At the r²SCAN+rVV10 level, Sb replacing Te in CTe2Ti2 (I4/mmm) (1 in 10) shows an a-axis lattice constant of 4.137 Å, a c-axis length of 13.14 Å, a ⟨dNN⟩ (dopant site, 4-fold coordination) of 2.830 Å and a relative change in volume per atom of -0.425 %.
According to DFT-LDA, the (110) surface of CoNi2Si6 (Immm) (6.2 Å film) has a workfunction of 5.03 eV.
At the HSE06@PBE level, an atomically thin sheet of GeP6Si5 shows a calculated Eg of 2.54 eV.
At the GGA-PBE level, Nb substituting for Sn (3-fold site) in Sn2CGe (R3m) (1 in 14) (remark: doubtful: it includes the strain energy of another functional's geometry) shows a ΔE_sub of -0.04 eV.
According to MS2, the (110) surface of AlSb (F-43m) (11.0 Å film) has an electron affinity (EA) of 4.30 eV. Experimentally, the (110) surface of AlSb (F-43m) has an electron affinity of 3.65 eV (single crystal, (110) face, photoelectric threshold minus gap).
According to GGA-PBEsol, a thin film exposing the (100) face of Fe4Ni (about 12 Å thick ({211} on the underlying cubic axes)) has an a-axis lattice constant of 2.413 Å, a b-axis lattice constant of 3.956 Å, a mean NN distance of 2.380 Å and a vertical distance between the top and bottom atoms of 10.22 Å.
According to PET-OMat-S (machine-learned potential), the (10-10) surface of Ba3Al3SiGe2 (R32) (8.7 Å film) has a γ_surf of 0.67 J/m2.
According to MACE-MPA-0 (machine-learned potential), Zr substituting for Nb in NbFeSb (F-43m) (1 in 8) has a ΔE_sub of -0.49 eV.
According to vdW-DF2, the (11-20) surface of La3ScGe3 (P-6m2) (11.7 Å film) has a DOS within ~0.2 eV of EF of 0.679 states/eV per atom.
According to GGA-PBE, a neutral interstitial Li atom in chalcopyrite magnesium silicon arsenide (I-42d) (32-atom cell) has a maximum change in position of a host atom of 0.189 Å.
According to GGA-PBE, a (100)-oriented surface of GaPd2Sb (Pmn2_1) (5.6 Å film) (remark: doubtful: it includes the strain energy of another functional's geometry) has a γ_surf of 0.93 J/m2.
According to HSE06@PBE, ordered Mg0.5Zn0.5SiO3 (R3) has a calculated Eg of 6.63 eV.
According to r2SCAN meta-GGA, t-zirconium(IV) oxide has a frequency of the highest optical mode at Γ in the computed cell of 702.6 cm-1.
According to PET-OMat-S (machine-learned potential), Ni3Ga2Sn2 (C2/m) has a Voigt–Reuss–Hill shear modulus of 41.42 GPa, a Hill Young's modulus EH of 107.8 GPa, a ν (Hill average) of 0.301, a polycrystalline longitudinal sound velocity of 4.294 km s⁻¹, a transverse elastic wave velocity in the polycrystal of 2.290 km s⁻¹ and a θD from elastic constants of 298.5 K.
According to GGA-PBEsol, AsGaMo (Fmm2) (under +0.8% of biaxial strain in the (110) plane) has a DOS within ~0.4 eV of EF of 0.281 states/eV per atom.
According to GGA-PBEsol, BiLi4Mg3 (Im-3m) has a volume per atom of 20.1 Å³/atom.
According to DFT-LDA, CrMnTe2 (P-3m1) has a magnetic moment per atom of 1.84 μB/atom.
According to GGA-PBEsol, HgZnSeTe (P3m1) has a frequency of the lowest Γ-point optical mode (negative values denote imaginary frequencies) of 28.60 cm-1.
At the GGA-PBEsol level, the (010) surface of HfZr2CN2 (Imm2) (9.1 Å film) shows a γ_surf of 1.66 J/m2.
At the GGA-PBEsol level, BiLaPb2 (P4/mmm) shows a volume per atom of 29.5 Å³/atom.
At the GGA-PBEsol level, a (111)-oriented surface of L12 FeNi3 (4.1 Å film) shows a magnetic moment per atom of 1.19 μB/atom.
At the r2SCAN meta-GGA level, ordered Mg0.25Zn0.625Cd0.125O (P1) shows a volume per atom of 12.4 Å³/atom.
According to DFT-LDA, a (11-20)-oriented surface of Ge2SeSnTe2 (P3m1) (8.3 Å film) has a mean NN distance of 2.686 Å, a slab thickness between the outermost nuclei of 6.465 Å and a shortest nearest-neighbor distance of 2.568 Å.
According to PET-OMat-S+D3(BJ) (machine-learned potential), S substituting for Br (site 2 of 4) in HfZrBr8 (P2) (1 in 32) has a ΔE_sub of 2.23 eV.
According to BLYP, a (11-20)-oriented surface of O3-type sodium thiochromite (5.3 Å film) has a largest on-site spin moment of 2.902 μ_B.
At the GLLB-SC level, 3C-gallium monophosphide shows a calculated Eg of 2.51 eV. Experimentally, it has a band gap of 2.26 eV (approximate).
According to GGA-PBEsol, a (001)-oriented surface of magnesium metasilicate (MgSiO3) (C2/m) (5.5 Å film) has a γ_surf of 1.31 J/m2.
At the r2SCAN meta-GGA level, a neutral In vacancy (site 2 of 2) in ordered In0.5Ga0.25Al0.25As (R3m) (32-atom cell) shows a calculated widest DOS gap near the Fermi level EF of 0.284 eV and a calculated gap between the highest occupied and lowest unoccupied levels of 0.000 eV.
At the MACE-MPA-0 (machine-learned potential) level, the (10-10) surface of 4H-SiC (P63mc) (5.3 Å film, hydrogen-capped) shows a surface energy γ relative to the bulk crystal and gas-phase H2 of -0.429 J/m2.
According to SevenNet-0 (machine-learned potential), Al3CoRh2 (P-3m1) has a volume per atom of 13.0 Å³/atom.
At the GGA-PBE level, ordered KBr0.25Cl0.75 (Im-3m) shows a direction-averaged hole mass mh (harmonic mean) of 1.305 m0, a ΔH_mix relative to KCl (Pm-3m) and KBr (Pm-3m) of 6.737 meV/atom, a Voigt–Reuss–Hill shear modulus of 9.22 GPa, a Hill Young's modulus EH of 23.76 GPa, a frequency of the highest optical mode at Γ in the computed cell of 129.7 cm-1 and a ν (Hill average) of 0.289.
At the rVV10 level, an atomically thin sheet of CdI2-type hafnium(IV) selenide (1 layer) shows a calculated Eg of 0.66 eV. Experimentally, bulk HfSe2 (P-3m1) has a band gap of 1.1 eV.